Calculated properties

defect complex of an oxygen vacancy and an added sulfur atom near the a-Al2O3/a-InGaZnO4 heterointerface, 0.7 Å into the amorphous InGaZnO4 from interface 2 by HISS (remark: one site in one model; includes a wider rearrangement of the stack; an unsure charge correction; the same calculation in HSE06 missed its lab check) → defect level (+4/0) above E_V of a-InGaZnO4 2.51 eV
an O vacancy with added NH near the interface of amorphous SiO2 on amorphous InGaZnO4 (model 2), 1.3 Å into the amorphous InGaZnO4 from interface 2 by DFT-r2SCAN (remark: one site in one model; the glass itself may hold the carrier; includes a wider rearrangement of the stack; an unsure charge correction; its depth differs with its charge; the same calculation in HSE06 missed its lab check) → defect level (+3/+2) above E_V of a-InGaZnO4 0.23 eV